[DFT (r2SCAN)] Si replacing Cu at the (211) twin in θ CuAl2, lowest-energy site, one solute atom per 0.74 nm²: distance between the silicon solute and its closest copper neighbor = 2.33 Å, distance between the silicon solute and its closest aluminum neighbor = 2.60 Å, q_Bader of the Si solute = -1.50 e, Si solute Voronoi volume = 13.3 Å^3
[DFT (r2SCAN)] Si-doped Cu Σ5 (310)[001] symmetric tilt grain boundary (fcc), lowest-energy site, one solute atom per 0.81 nm²: distance between the silicon solute and its closest copper neighbor = 2.38 Å, q_Bader of the Si solute = 0.09 e, Si solute Voronoi volume = 11.0 Å^3